First-principles data

According to DFT-HSE06, MgCd2Br6 [C2/m] has a computed smallest valence-to-conduction band separation at the same k-point of 4.37 eV and a computed band-gap energy (incl. SOC) of 4.18 eV.